Crystal  Symmetry  Method  Remark  Density of electronic states g(E) within roughly 0.4 eV on either side of the Fermi level [states/eV per atom]
TaSn₃S₆Se₂  Pm, no. 6  MGGAC  doubtful: the average over energy may be far from the value at the Fermi level itself, and can even change the other way  0.164